According to r2SCAN, CoCu$_{4}$ in R$\bar{3}$m, #166 has a D$_{calc}$ of 9.143 g/cm³, a nearest-neighbor distance averaged over all atoms of 2.508 angstrom, a unit-cell parameter a of 2.508 angstrom, a c of 31.32 angstrom and a ⟨d⟩ from the Co site to its 12 NNs of 2.527 angstrom.